Crystal; Space group; Theory; Result; expt.
MgCaS2; R-3m; r²SCAN+rVV10; "density ρ 2.66 g cm⁻³; energy above the convex hull of competing phases 27 meV/atom; cohesion energy 4.61 eV/atom"; -
AlZnON; P2_1/c; r2SCAN; "density ρ 4.43 g cm⁻³; energy above the convex hull of competing phases 44 meV/atom; cohesion energy 4.82 eV/atom"; -
Be7Co4Hf3Si; Fm-3m; r2SCAN; "density ρ 8.34 g cm⁻³; energy above the convex hull of competing phases 49 meV/atom; cohesion energy 4.97 eV/atom; electronic DOS g(E_F) 0.41 per eV per atom"; -
Sn7AlGa15NiO40; P1; r²SCANh; density ρ 5.80 g cm⁻³; -
Al7Co8; P-3m1; r2SCAN; "density ρ 6.46 g cm⁻³; energy above the convex hull of competing phases 16 meV/atom; cohesion energy 4.68 eV/atom; electronic DOS g(E_F) 0.29 per eV per atom"; -
SrBeF4; P21/c; r2SCAN; "density ρ 3.77 g cm⁻³; energy above the convex hull of competing phases -55 meV/atom; cohesion energy 5.45 eV/atom"; -
PuAl2N3; Cmc2_1; r2SCAN; "density ρ 7.37 g cm⁻³; energy above the convex hull of competing phases 139 meV/atom; cohesion energy 5.60 eV/atom"; -
LaAgTe2; P-421m; r²SCAN+rVV10; "density ρ 6.28 g cm⁻³; energy above the convex hull of competing phases 83 meV/atom; cohesion energy 4.23 eV/atom"; -
lutetium cobaltite; P6_3cm; r²SCAN+U; "density ρ 8.00 g cm⁻³; energy above the convex hull of competing phases 78 meV/atom; electronic DOS g(E_F) 0.03 per eV per atom"; -
TiSi39C40; Pm; OFR2; density ρ 3.21 g cm⁻³; -
rutile hafnium oxide; -; r2SCAN; "density ρ 9.27 g cm⁻³; energy above the convex hull of competing phases 41 meV/atom; cohesion energy 7.78 eV/atom"; HfO2 (phase not stated): density 10.108 g/cm³ (X-ray diffraction), cohesive energy 7.815 eV per atom (heats of formation)
W2BiO6; C2/c; r2SCAN; "density ρ 9.77 g cm⁻³; energy above the convex hull of competing phases 110 meV/atom; cohesion energy 5.87 eV/atom; electronic DOS g(E_F) 0.35 per eV per atom"; -
La7AcZr6N14; R-3; r2SCAN; "density ρ 7.52 g cm⁻³; energy above the convex hull of competing phases 47 meV/atom; cohesion energy 6.38 eV/atom; electronic DOS g(E_F) 0.26 per eV per atom"; -
Al3Co; C2/m; r2SCAN; "density ρ 4.07 g cm⁻³; energy above the convex hull of competing phases 1 meV/atom; cohesion energy 4.24 eV/atom; electronic DOS g(E_F) 0.24 per eV per atom"; -
AlGa2ScO6; Pna2_1; r2SCAN; "density ρ 4.87 g cm⁻³; cohesion energy 5.84 eV/atom"; -
Si3PH; P3m1; r²SCAN+rVV10; "density ρ 2.05 g cm⁻³; energy above the convex hull of competing phases 79 meV/atom; cohesion energy 4.07 eV/atom"; -
SrNb8O14; Pbam; r2SCAN; "density ρ 6.19 g cm⁻³; energy above the convex hull of competing phases -29 meV/atom; cohesion energy 6.81 eV/atom"; -
FeC3; Immm; r2SCAN; "density ρ 4.10 g cm⁻³; energy above the convex hull of competing phases 194 meV/atom; cohesion energy 6.68 eV/atom; electronic DOS g(E_F) 0.26 per eV per atom"; -
B4As3S4; P-3; r²SCAN+rVV10; "density ρ 3.33 g cm⁻³; energy above the convex hull of competing phases 16 meV/atom; cohesion energy 4.58 eV/atom"; -
AlSc3O6; R-3; r2SCAN; "density ρ 3.90 g cm⁻³; energy above the convex hull of competing phases -1 meV/atom; cohesion energy 6.99 eV/atom"; -
W7OsO24; P1; HSE06; "density ρ 7.03 g cm⁻³; energy above the convex hull of competing phases 26 meV/atom"; -
Sn3Sc2Cl12; Pm; r²SCAN+rVV10; "density ρ 3.01 g cm⁻³; energy above the convex hull of competing phases 56 meV/atom; cohesion energy 3.80 eV/atom"; -
V6CN; P-1; r2SCAN; "density ρ 6.00 g cm⁻³; energy above the convex hull of competing phases 53 meV/atom; cohesion energy 5.64 eV/atom; electronic DOS g(E_F) 0.57 per eV per atom"; -
MgZnHfO4; P4122; r²SCAN+rVV10; "density ρ 6.85 g cm⁻³; energy above the convex hull of competing phases 49 meV/atom; cohesion energy 6.03 eV/atom"; -